Simulation summary

At the PBEsol+D3 level, orthorhombic LiNO₂ (Imm2) shows a lowest optical phonon at the zone centre (negative if imaginary) of 148.9 cm⁻¹.

At the DFT-LDA level, rhombohedral Hg₂AsBr (R3m) shows a formation energy of -0.2 eV/atom.

At the optB88-vdW level, monoclinic Ti₄ZrHfN₆ (C2/m) shows a calculated band gap of 0.0 eV.

At the GGA-PBE level, cubic V₄MgO₈ (F4̄3m) shows a density of 4.153 g/cm³, a mean distance to the nearest neighbour of 1.960 Å, a lattice constant a of 8.289 Å and a mean distance from the V site to its 6 nearest neighbours of 1.995 Å.

At the PET-OMAD-S (machine-learned potential) level, hexagonal SiPb (P6₃mc) shows a volume of 30 Å³/atom.

According to MACE-MPA-0 (machine-learned potential), Al3As2Sb (P3m1) has a volume of 25 Å³/atom.

According to r2SCAN+D3(BJ), tetragonal AlAuO₂ (I4mm) (at a pressure of 8 GPa) has a density of states within about 0.2 eV of the Fermi level of 0.351 states/eV per atom and a mean Fermi velocity of 3.386 10⁵ m/s.

According to GGA-PBEsol, monoclinic Zn₃P₂O₈ (C2/c) (remark: doubtful: it includes the strain energy of another functional's geometry) has a formation energy of -2.0 eV/atom. In the lab, Zn3P2O8 (phase not stated) shows a formation enthalpy of -2899.5 kJ/mol (298 K).

At the revPBE+D3(BJ) level, In3GaSe2S2 (P3m1) (+3% biaxial strain in the (0001) plane) shows a calculated band gap of 0.3 eV.

According to rSCAN, monoclinic Si₅C₃ (Pm) (under uniaxial strain of -1% in the [100] direction) has a density of states within about 0.2 eV of the Fermi level of 0.120 states/eV per atom.

According to GGA-PBE, NiAs-type PtSb (P63/mmc) (-2% biaxial strain in the (11-20) plane) has a lowest optical phonon at the zone centre (negative if imaginary) of 39.00 cm⁻¹.

According to GGA-PBEsol, monoclinic AlIn₄BPAs₅ (Cm) has a mean distance from the B site to its 4 nearest neighbours of 2.194 Å.